Calculated properties

[TeO(C<sub>2</sub>H<sub>3</sub>O<sub>2</sub>)<sub>2</sub>(OH)<sub>3</sub>]- (solvent: water), octahedral, singlet, ligand bound by 2 carboxyl O; ligand, in any protonation state: acetate
functional: B3LYP-D4/C-PCM with no outer waters
highest harmonic wavenumber: 3734 cm-1